Computed values

Compound, Symmetry, Functional, Calculated smallest direct gap [eV]
HfZnN2, P3m1, HISS, 4.554